Simulation summary

ωB97M-V/SMD//B3LYP-D4 gives the aqueous SiH2(GeH3)-GeH3 + OH⁻ reaction (Si–Ge cleavage, SiGe cluster model) (extra explicit waters: 4, etchant: 1 M, mechanism: associative) (remark: this method missed its lab check) an electronic energy of the pre-reaction complex with respect to the separated reactants of -23.8 kJ/mol, an electronic energy of transition state 1 (silicon–oxygen bond formation) referenced to the infinitely separated reactants of -12.5 kJ/mol, an electronic energy of the first intermediate (adduct) relative to the separated reactants of -37.0 kJ/mol, an electronic energy of the second intermediate (bond cleaved, new group on the central atom) relative to the separated reactants of -53.0 kJ/mol, a ΔE(TS3, H transfer) relative to isolated reactants of -19.5 kJ/mol and an electronic energy of the product complex relative to the isolated reactants of -108.9 kJ/mol.
ωB97M-V/SMD//B3LYP-D4 gives the aqueous oxidation of the Si-Ge bond of SiH(GeH3)2-GeH3 (a cluster model of SiGe) by H2O2 with NH3 (3 further explicit waters, etchant at 1 mol/L, its parts already together, multistep oxidation) (remark: this method missed its lab check) an electronic energy of the pre-reaction complex with respect to the separated reactants of -27.8 kJ/mol, an electronic energy of transition state 1 (silicon–oxygen bond formation) referenced to the infinitely separated reactants of -2.7 kJ/mol, an electronic energy of the intermediate adduct with respect to the isolated reactants of -10.2 kJ/mol, an Eel(TS2) − Eel(separated reactants) for Ge-O bond formation and Si-Ge and O-O bond cleavage of 28.9 kJ/mol and an electronic energy of the product complex relative to the isolated reactants of -445.1 kJ/mol.
ωB97M-V/SMD//B3LYP-D4 gives the aqueous oxidation of the Si-Si bond of Si(OH)F-Si on an edge of a ten-atom cage cut from silicon and capped with H, as on a (100) face (a cluster model of silicon) by ClO⁻ (3 further explicit waters, etchant at 1 mol/L, multistep oxidation) (remark: this method missed its lab check) an electronic energy of the pre-reaction complex with respect to the separated reactants of -60.2 kJ/mol, an electronic energy of the intermediate adduct with respect to the isolated reactants of -81.6 kJ/mol, an electronic energy of the second transition state relative to the separated reactants (Si-O forms, Si-Si breaks and O-Cl breaks) of -63.8 kJ/mol and an electronic energy of the product complex relative to the isolated reactants of -556.1 kJ/mol.
ωB97M-V/SMD//B3LYP-D4 predicts that the aqueous cleavage of the Si-O bond of Si(C(CH3)3)(CH3)2-OSiH3 (a cluster model of a silylated oxide or low-k film) by OH⁻ (extra explicit waters: 3, etchant: 1 M, mechanism: associative) (remark: this method missed its lab check) has an electronic energy of the pre-reaction complex with respect to the separated reactants of -29.3 kJ/mol, an electronic energy of transition state 1 (silicon–oxygen bond formation) referenced to the infinitely separated reactants of 15.0 kJ/mol, an electronic energy of the intermediate adduct with respect to the isolated reactants of 2.6 kJ/mol, an electronic energy of the second transition state (Si–O bond breaking) with respect to the isolated reactants of 7.0 kJ/mol and an electronic energy of the product complex relative to the isolated reactants of -63.9 kJ/mol.
ωB97M-V/SMD//B3LYP-D4 predicts that the oxidation of the Si–Si bond in the silicon cluster model Si(SiH3)(OH)2-SiH3 by ClO⁻ in aqueous solution (oxidation by a one-step mechanism, 1 mol dm⁻³ etchant, 3 explicit water molecules added) (remark: this method missed its lab check) has an electronic energy of the pre-reaction complex with respect to the separated reactants of -57.5 kJ/mol, an electronic energy of the transition state relative to the separated reactants (2 Si-O bonds form, Si-Si breaks and O-Cl breaks) of -32.0 kJ/mol and an electronic energy of the product complex relative to the isolated reactants of -599.1 kJ/mol.
ωB97M-V/SMD//B3LYP-D4 gives H3O⁺-assisted cleavage of the Ge-F bond of Ge(OH)3-F by HF in aqueous solution (associative reaction path, 1 M etchant as a preformed complex, 3 added explicit waters) (remark: this method missed its lab check) an electronic energy of the pre-reaction complex with respect to the separated reactants of -44.0 kJ/mol, an Eel(TS1) − Eel(separated reactants) for Ge–F bond formation with H transfer of -39.1 kJ/mol, an electronic energy of the intermediate adduct with respect to the isolated reactants of -78.8 kJ/mol, an electronic energy ΔEel of the second TS (H transfer with rupture of the Ge–F bond) referenced to the infinitely separated reactants of -39.0 kJ/mol and an electronic energy of the product complex relative to the isolated reactants of -44.2 kJ/mol.
ωB97M-V/SMD//B3LYP-D4 predicts that the attack of two HF on the Si–O bond of Si(NH2)(OH)2–OSiH3 (SiON cluster model) in water (associative reaction path, 1 M etchant as a preformed complex, 3 added explicit waters) (remark: this method missed its lab check) has an electronic energy of the pre-reaction complex with respect to the separated reactants of -76.7 kJ/mol, an electronic energy change from the isolated reactants to the first TS (silicon–fluorine bond formation and 2 hydrogen transfers) of -62.2 kJ/mol, an electronic energy of the first intermediate (adduct) relative to the separated reactants of -125.1 kJ/mol, an electronic energy of the second transition state relative to the separated reactants (Si-F forms and 3 H transfers) of -75.0 kJ/mol, an electronic energy change on forming the second intermediate (an adduct) from the isolated reactants of -136.6 kJ/mol and an electronic energy of TS3 (3 H transfers) relative to the separated reactants of -101.3 kJ/mol.
ωB97M-V/SMD//B3LYP-D4 predicts that the aqueous-phase Si–O bond cleavage of Si(NH2)2(OH)–OSiH3 (silicon oxynitride cluster) by HF2⁻ in the presence of NH4⁺ (associative reaction path, 1 M etchant as a preformed complex, 3 added explicit waters) (remark: this method missed its lab check) has an electronic energy of the pre-reaction complex with respect to the separated reactants of -58.3 kJ/mol, an electronic energy of transition state 1 (silicon–fluorine bond formation) referenced to the infinitely separated reactants of -49.2 kJ/mol, an electronic energy of the first intermediate (adduct) relative to the separated reactants of -116.6 kJ/mol, an Eel(TS2, H transfer) − Eel(separated reactants) of -57.8 kJ/mol, an electronic energy change on forming the second intermediate (an adduct) from the isolated reactants of -101.6 kJ/mol and a relative electronic energy of TS3 (Si–F bond forming, separated reactants = 0) of -83.1 kJ/mol.